| Compound | Space group | System | Theory | Remark | Conduction-band effective mass [m_0] | expt. |
|---|---|---|---|---|---|---|
| FeAcO$_{6}$I | P312 | - | DFT-PBEsol | doubtful | 1.70 | - |
| potassium niobate (KNbO$_{3}$) | Amm2 | +3% shear strain between [001] and [100] | WC | doubtful: the cells may differ in a second way, such as a distortion that only some of them made, so their differences needn't come from the stated change | 0.57 | - |
| Cd$_{3}$MgTe$_{4}$ | I$\bar{4}$2m | +0.75% biaxial strain in the (110) plane | DFT-r2SCAN | - | 0.12 | - |
| C$_{10}$H$_{10}$Br$_{2}$N$_{2}$ | P$\bar{1}$ | at 1 GPa | r²SCAN+D3(BJ) | - | 1.81 | - |
| C$_{6}$H$_{7}$N$_{3}$O$_{3}$ | P2$_{1}$/c | +1.6% biaxial strain in the (001) plane, other dimensions held | r²SCAN+D3(BJ) | doubtful | 4.44 | - |
| dimorphite (As4S3) | Pnma | +1% biaxial strain in the (001) plane | mBEEF | - | 1.28 | - |
| C$_{3}$H$_{6}$N$_{10}$O$_{3}$ | P1 | at 8 GPa | r²SCAN+D3(BJ) | doubtful | 4.47 | - |
| potassium oxide (K$_{2}$O) | P4$_{2}$/mnm | - | MN15-L | - | 0.35 | - |
| BiScBa$_{2}$O$_{6}$ | Fm$\bar{3}$m | - | LAK | - | 0.54 | - |
| C18H12N4 | P-1 | - | r²SCAN+D4+SOC | - | 1.36 | - |
| C$_{7}$H$_{8}$S | P2$_{1}$ | at 4 GPa | r²SCAN+D3(BJ) | doubtful | 1.15 | - |
| TiHfSr$_{2}$O$_{6}$ | I4/m | +4.5% shear strain between [001] and [110] | DFT-PBEsol | - | 0.75 | - |
| Ba2ZnWO6 | Fm-3m | on the lattice of Sr2ZnWO6 | DFT-PBEsol | - | 1.44 | - |
| PbSnAlKO$_{6}$ | R3 | - | DFT-PBEsol | doubtful: the gap is so narrow that the bands may be inverted | 0.28 | - |
| ZnSe | P42/mnm | +1.5% biaxial strain in the (100) plane | DFT (LDA) | - | 0.09 | unstrained ZnSe (phase not stated): electron mass 0.16 m_e (4.2 K, photoluminescence) |
| GaAlS$_{3}$ | Pmm2 | - | DFT-HSE06 | - | 0.32 | - |
| Al$_{3}$Ga$_{2}$BAs$_{6}$ | Cm | +2.4% biaxial strain in the (010) plane | DFT-PBEsol | - | 0.11 | - |
| In$_{2}$AgLiSe$_{4}$ | I$\bar{4}$ | -1% biaxial strain in the (100) plane | DFT-PBEsol | - | 0.11 | - |
| Pb3Zn4Te7 | Cm | - | DFT (LDA) | doubtful | 0.69 | - |
| silver dicyanamide (AgC$_{2}$N$_{3}$) | Cmcm | +1% uniaxial strain along [001] | LAK | - | 0.44 | - |
| SnH$_{2}$F$_{2}$ | C2/c | at 1 GPa | rev-vdW-DF2 | - | 0.90 | - |
| In$_{3}$PAs$_{2}$ | I$\bar{4}$m2 | - | LMBJ | - | 0.06 | - |
| SiO2 | P212121 | +1% biaxial strain in the (001) plane, other dimensions held | DFT-r2SCAN | - | 0.55 | SiO2 (amorphous): electron mass 0.5 m_e (film, tunnelling effective mass, thermally grown thin oxide, Fowler-Nordheim tunnelling) |
| Ba$_{5}$As$_{2}$OSe | P4/mmm | - | DFT-r2SCAN | - | 0.32 | - |